With BLYP, we obtain for TiMnRhGe (space group F-43m) (remark: without LO-TO splitting) a highest Γ-point phonon frequency of 224 cm^-1. With PBEsol+D3, we obtain for tetragonal ordered Mg$_{0.5}$Hg$_{0.5}$PbP$_{2}$ (space group I$\bar{4}$) (remark: without LO-TO splitting) a highest Γ-point phonon frequency of 386 cm^-1. With PBEsol, we obtain for orthorhombic AgMg$_{2}$F$_{5}$ (space group Cmcm) (remark: without LO-TO splitting) a highest Γ-point phonon frequency of 514 cm^-1. Calculations on tetragonal Cu$_{2}$NiTi (space group P4/nmm) with HSE06 (remark: without LO-TO splitting) yield a highest Γ-point phonon frequency of 287 cm^-1. With PBEsol, we obtain for CaRhCoP2 (space group I-4m2) (remark: without LO-TO splitting) a highest Γ-point phonon frequency of 373 cm^-1. With PET-OMAD-S (machine-learned potential), we obtain for tetragonal InMo$_{6}$Si (space group P4/mmm) (remark: without LO-TO splitting) a highest Γ-point phonon frequency of 298 cm^-1. With PBEsol, we obtain for orthorhombic CdZn$_{2}$O$_{3}$ (space group Cmc2$_{1}$) (remark: without LO-TO splitting) a highest Γ-point phonon frequency of 522 cm^-1. Calculations on monoclinic Ni$_{7}$Mn$_{3}$ (space group C2/m) with MEAM (force field) (remark: not the ground state; without LO-TO splitting) yield a highest Γ-point phonon frequency of 305 cm^-1. Calculations on orthorhombic MoTa$_{2}$O$_{8}$ (space group Cmm2) with PBEsol (remark: without LO-TO splitting) yield a highest Γ-point phonon frequency of 954 cm^-1. Calculations on orthorhombic CuPtPTe$_{2}$ (space group Cmc2$_{1}$) with MACE-MPA-0 (machine-learned potential) (remark: without LO-TO splitting) yield a highest Γ-point phonon frequency of 296 cm^-1. With SevenNet-l3i5 (machine-learned potential), we obtain for orthorhombic SbInO$_{3}$ (space group Pnma) (remark: without LO-TO splitting) a highest Γ-point phonon frequency of 538 cm^-1. With SevenNet-0 (machine-learned potential), we obtain for monoclinic WP$_{4}$ (space group C2/c) (remark: without LO-TO splitting) a highest Γ-point phonon frequency of 420 cm^-1. Calculations on triclinic ordered Ba$_{2}$SiN$_{2}$BrI$_{0.5}$Cl$_{0.5}$ (space group P1) with MACE-MPA-0 (machine-learned potential) (remark: without LO-TO splitting) yield a highest Γ-point phonon frequency of 1142 cm^-1. Calculations on tetragonal AlMn$_{2}$V$_{3}$ (space group P4/mmm) with PBEsol (remark: without LO-TO splitting) yield a highest Γ-point phonon frequency of 360 cm^-1. With MACE-MPA-0 (machine-learned potential), we obtain for FeHg2Al3Ga3 (space group P-62m) (remark: without LO-TO splitting) a highest Γ-point phonon frequency of 251 cm^-1. Calculations on hexagonal ordered Ta$_{0.5}$Nb$_{0.5}$C (space group P$\bar{6}$m2) with PBEsol (remark: without LO-TO splitting) yield a highest Γ-point phonon frequency of 745 cm^-1. With PET-MAD-S 1.6 (machine-learned potential), we obtain for Al4SnSe8 (space group R3m) (remark: without LO-TO splitting) a highest Γ-point phonon frequency of 394 cm^-1. Calculations on orthorhombic LiNi$_{3}$ (space group Pmm2) with LDA (remark: without LO-TO splitting) yield a highest Γ-point phonon frequency of 500 cm^-1. With MACE-MPA-0 (machine-learned potential), we obtain for tetragonal NiPt$_{2}$CoFe$_{2}$ (space group P4mm) (remark: without LO-TO splitting) a highest Γ-point phonon frequency of 246 cm^-1. Calculations on trigonal Bi$_{2}$UO$_{6}$ (space group P$\bar{3}$m1) with r2SCAN (remark: without LO-TO splitting) yield a highest Γ-point phonon frequency of 640 cm^-1. With PET-MAD-S 1.6 (machine-learned potential), we obtain for cubic HgCaRb$_{2}$F$_{6}$ (space group Fm$\bar{3}$m) (remark: without LO-TO splitting) a highest Γ-point phonon frequency of 487 cm^-1. With SevenNet-0 (machine-learned potential), we obtain for tetragonal Ni$_{5}$VAs (space group P4/mmm) (remark: without LO-TO splitting) a highest Γ-point phonon frequency of 277 cm^-1. Calculations on orthorhombic PtIrMnTi (space group Pmmm) with PBEsol (remark: without LO-TO splitting) yield a highest Γ-point phonon frequency of 263 cm^-1. Calculations on InGa5P3As3 (space group Pmm2) with SevenNet-0 (machine-learned potential) (remark: without LO-TO splitting) yield a highest Γ-point phonon frequency of 350 cm^-1.